Simulation summary

r²SCAN gives the S_Si-B_Si associate in Si (charge +1, C3v symmetry, atom: the defect's S, with 3 Si as neighbours) a single-atom (Einstein) wavenumber (stiffest axis, with all other atoms held) of 274 cm-1, a single-atom (Einstein) wavenumber (middle axis, with all other atoms held) of 272 cm-1 and a single-atom (Einstein) wavenumber (softest axis, with all other atoms held) of 207 cm-1. r²SCAN gives the C_O-C_O associate in alpha-Al2O3 (charge +2, C1 symmetry, atom: the other of the defect's two C, with 1 C and 2 Al as neighbours) a single-atom (Einstein) wavenumber (stiffest axis, with all other atoms held) of 1333 cm-1, a single-atom (Einstein) wavenumber (middle axis, with all other atoms held) of 516 cm-1 and a single-atom (Einstein) wavenumber (softest axis, with all other atoms held) of 365 cm-1. r²SCAN predicts that the H_i-Ba_Hf associate in monoclinic HfO2 [P2_1/c] (charge -1, C1 symmetry, atom: the defect's H, with 1 O, 1 Hf and 1 Ba as neighbours) has a single-atom (Einstein) wavenumber (stiffest axis, with all other atoms held) of 3446 cm-1, a single-atom (Einstein) wavenumber (middle axis, with all other atoms held) of 913 cm-1 and a single-atom (Einstein) wavenumber (softest axis, with all other atoms held) of 603 cm-1.